Simulation summary

r²SCAN predicts that the asymmetric 32° (-3 -2 3)/(-1 -3 8) boundary in a θ-CuAl2 bicrystal has an areal excess volume of 0.01 angstrom, a minimum Al-Al distance of 2.61 angstrom, a nearest-neighbor Al-Cu distance (shortest) of 2.35 angstrom and a minimum Cu-Cu distance of 2.37 angstrom.
r²SCAN predicts that the asymmetric 48.2° grain boundary (5 -7 1)/(-1 -1 1) (Σ15) in L12 Al3Sc has an areal excess volume of 0.37 angstrom, a minimum Al-Al distance of 2.54 angstrom, a nearest-neighbor Al-Sc distance (shortest) of 2.68 angstrom and a minimum Sc-Sc distance of 3.16 angstrom.
r²SCAN predicts that the antiphase boundary on (0 0 1) with displacement vector 1/2[1 -1 0] in L12 Al3Lu has an areal excess volume of 0.38 angstrom, a minimum Al-Al distance of 2.93 angstrom, a nearest-neighbor Al-Lu distance (shortest) of 2.93 angstrom and a minimum Lu-Lu distance of 4.15 angstrom.
r²SCAN gives the antiphase boundary on (0 0 1) with displacement vector 1/2[1 -1 0] in L12 Al3Li an areal excess volume of -0.05 angstrom, a minimum Li-Li distance of 3.96 angstrom, a nearest-neighbor Li-Al distance (shortest) of 2.80 angstrom and a minimum Al-Al distance of 2.80 angstrom.
r²SCAN gives the asymmetric 35.4° grain boundary (1 -4 1)/(-11 -4 5) (Σ27) in CsCl-type OsAl an areal excess volume of 0.47 angstrom, a minimum Al-Al distance of 2.52 angstrom, a nearest-neighbor Al-Os distance (shortest) of 2.39 angstrom and a minimum Os-Os distance of 2.42 angstrom.
r²SCAN gives the asymmetric 61.9° grain boundary (1 -5 5)/(-7 -1 1) (Σ17) in bcc Mo an areal excess volume of 0.24 angstrom and a minimum Mo-Mo distance of 2.39 angstrom.
r²SCAN predicts that the asymmetric 45° (-3 0 -1)/(5 -3 4) GB in C11b-MoSi2 has an areal excess volume of 0.38 angstrom, a minimum Si-Si distance of 2.29 angstrom, a nearest-neighbor Si-Mo distance (shortest) of 2.33 angstrom and a minimum Mo-Mo distance of 3.01 angstrom.
r²SCAN predicts that the asymmetric 52.2° grain boundary (5 -11 3)/(-5 -9 7) (Σ31) in CsCl-type RhAl (remark: may depend on the cell's size) has an areal excess volume of 0.45 angstrom, a minimum Al-Al distance of 2.61 angstrom, a nearest-neighbor Al-Rh distance (shortest) of 2.36 angstrom and a minimum Rh-Rh distance of 2.64 angstrom.
r²SCAN predicts that the C54 TiSi2 103° (1 3 -3)/(2 0 -3) asymmetric GB (a shortest, c longest) has an areal excess volume of 0.11 angstrom, a minimum Si-Si distance of 2.26 angstrom, a nearest-neighbor Si-Ti distance (shortest) of 2.45 angstrom and a minimum Ti-Ti distance of 2.78 angstrom.
r²SCAN predicts that the asymmetric 48.9° grain boundary (1 -4 0)/(-10 -2 7) (Σ51) in fcc Cu has an areal excess volume of 0.29 angstrom and a minimum Cu-Cu distance of 2.30 angstrom.
r²SCAN gives the asymmetric 48.9° grain boundary (1 -4 0)/(-10 -2 7) (Σ51) in fcc Rh an areal excess volume of 0.34 angstrom and a minimum Rh-Rh distance of 2.44 angstrom.
r²SCAN predicts that the asymmetric 22.6° grain boundary (13 -11 3)/(7 13 -9) (Σ13) in CsCl-type RuAl has an areal excess volume of 0.24 angstrom, a minimum Al-Al distance of 2.54 angstrom, a nearest-neighbor Al-Ru distance (shortest) of 2.37 angstrom and a minimum Ru-Ru distance of 2.41 angstrom.
r²SCAN gives the asymmetric 52.2° grain boundary (3 -4 0)/(2 -11 10) (Σ75) in CsCl-type IrAl an areal excess volume of 0.53 angstrom, a minimum Al-Al distance of 2.58 angstrom, a nearest-neighbor Al-Ir distance (shortest) of 2.35 angstrom and a minimum Ir-Ir distance of 2.68 angstrom.
r²SCAN gives the asymmetric 22° grain boundary (10 -9 -1 7)/(5 -11 6 7) in hcp Ru an areal excess volume of 0.27 angstrom and a minimum Ru-Ru distance of 2.38 angstrom.
r²SCAN gives the asymmetric (5 1 3)/(-5 2 1) interface between MnP-type NiSi grains misoriented by 78° an areal excess volume of 0.14 angstrom, a minimum Si-Si distance of 2.44 angstrom, a nearest-neighbor Si-Ni distance (shortest) of 2.17 angstrom and a minimum Ni-Ni distance of 2.41 angstrom.
r²SCAN predicts that the asymmetric 43.1° grain boundary (3 -15 5)/(13 -9 3) (Σ37) in fluorite NiSi2 has an areal excess volume of 0.30 angstrom, a minimum Si-Si distance of 2.33 angstrom, a nearest-neighbor Si-Ni distance (shortest) of 2.21 angstrom and a minimum Ni-Ni distance of 2.43 angstrom.
r²SCAN gives the asymmetric 90° grain boundary (1 0 1)/(1 1 -2) in MnP-type RhSi an areal excess volume of 0.12 angstrom, a minimum Si-Si distance of 2.30 angstrom, a nearest-neighbor Si-Rh distance (shortest) of 2.30 angstrom and a minimum Rh-Rh distance of 2.65 angstrom.
r²SCAN predicts that the asymmetric 35.4° grain boundary (1 -4 1)/(-11 -4 5) (Σ27) in bcc Nb (remark: may depend on the cell's size) has an areal excess volume of 0.14 angstrom and a minimum Nb-Nb distance of 2.51 angstrom.